Simulation summary

magnesium sulfide (MgS) (No. 186), (10-10) face, 6.9 Å thick film by HSE06@PBE => ionization energy 7.36 eV
thallium fluoride (TlF), (010) film, thickness of about 9 Å, with substitution of the outermost Tl by Cs by r2SCAN => ionization energy 4.46 eV
Rb2NaAs (P63/mmc), (11-20) surface, 10.8 Å film by r2SCAN => ionization energy 2.58 eV
(11-20)-oriented As1 In5 N1 P3 surface (No. 160), 8.1 Å thick film by PBEsol => ionization energy 5.22 eV
(100)-oriented Au1 Rb3 Sn4 surface (No. 59), 17.7 Å thick film by HSE06 => ionization energy 3.26 eV
germanium phosphide (GeP), Si_P center in a sheet, 1 out of 18 by PBEsol => ionization energy 5.46 eV
Cs2PdSb2 (Cmcm), (010) surface, 7.5 Å film by HISS => ionization energy 2.67 eV
(010)-oriented Li1 Na1 Te1 surface (No. 62), 9.1 Å thick film by PBEsol => ionization energy 4.58 eV
(11-20)-oriented C1 F2 Y2 surface (No. 164), 5.4 Å thick film by HSE03+SOC => ionization energy 3.05 eV
BiGaO3 (P21/c), (001) surface, 15.1 Å film by mBEEF => ionization energy 6.09 eV
Mn1 N3 Sr1 Zr1, (110) film, around 9 Å in thickness, indices relative to the ordered structure's axes by HISS (remark: doubtful: this k-mesh is coarse for a metal) => ionization energy 3.77 eV
(100)-oriented Cd1 Na2 Se4 Si1 surface (No. 82), 10.0 Å thick film by HSE06 => ionization energy 6.08 eV
(110)-oriented P1 S3 Tl1 surface (No. 71), 5.1 Å thick film by optB88-vdW => ionization energy 5.84 eV
(100)-oriented Cl5 Cs2 Mo1 O1 surface (No. 107), 3.6 Å thick film by r2SCAN => ionization energy 5.77 eV
Lu1 O4 Y1, (010) film, thickness ≈ 7 Å, indices referred to the ordered cell, La substituted for the outermost Lu by r2SCAN => ionization energy 4.07 eV
copper antimony disulfide (CuSbS2) (No. 15), (110) face, 14.7 Å thick film by r2SCAN => ionization energy 4.72 eV; vs measured: CuSbS2 (Pnma): ionisation energy = 4.98 eV (thermally treated, after in vacuo surface cleaning, residual Na and oxide, XPS)